Computed values

Compound & Space group & Case & Theory & Remark & Result \\
\hline
Co₂AgCu & I4/mmm, #139 & (100) face, slab thickness = 8.9 Å & vdW-DF & doubtful: it includes the strain energy of another functional's geometry & γ_surf 1.44 J/m2 \\
YPtPdIn & P6₃mc, #186 & neutral platinum-site vacancy, 32-atom host supercell & r2SCAN+SOC & - & density of states within about 0.4 eV of the Fermi energy 0.513 states/eV per atom \\
Ti2VC2 & C2/m & (001) surface, 5.5 Å film & DFT (r2SCAN) & - & work function 2.95 eV \\
double perovskite Ca₂FeOsO₆ & - & (010) face, slab thickness = 8.3 Å & r2SCAN+rVV10 & doubtful: it includes the strain energy of another functional's geometry & γ_surf 1.68 J/m2 \\